{"formula": "amorphous phase of In-Ga-Zn-O with 4:2:3 cation stoichiometry", "case": "In atom (bonded to 5 O and 1 H; to 5 O without the defect; 1.87 Å from the defect) at interstitial H (charge -1; as H on metal; nearest metals Zn at 1.8 Å, In at 1.9 Å, Zn at 3.0 Å, Zn at 3.1 Å and In at 3.2 Å)", "xc": "r2SCAN", "remark": "not checked against measurements; a learned potential made the glass; usually not the lowest form at this charge; without the cell's charged background, about 0.2 eV higher per unit of positive charge; with the core hole its sign may differ", "In 1s binding energy shift without final-state effects, relative to the In average in the defect-free film [eV]": -0.11, "ΔEB(In 1s, initial state) with respect to the same site in the defect-free cell [eV]": -0.51}